First-principles data

At the r²SCAN+U level, Ag2FeInO4 (P-3m1, #164) shows a net spin moment of 0.00 μB/atom.
At the r²SCAN+U level, RbFeMo2O8 (P-3) shows a net spin moment of 0.00 μB/atom.
According to r²SCAN, U3Fe2C5 (I4/mmm, #139) has a net spin moment of 0.12 μB/atom.
At the r²SCAN level, Y6CoRh2 (P21/c) shows a net spin moment of 0.00 μB/atom.
At the r²SCAN+U+rVV10 level, CdMn3Cl8 (R-3m) shows a net spin moment of 0.00 μB/atom.
At the r²SCAN+rVV10 level, Eu2AgTe4 (P-4m2, #115) shows a net spin moment of 1.92 μB/atom.
According to r²SCAN, Nb2Co12P7 (P-6) has a net spin moment of 0.47 μB/atom.
According to r²SCAN, Eu2(CN2)Br2 (C2/m, #12) has a net spin moment of 2.00 μB/atom.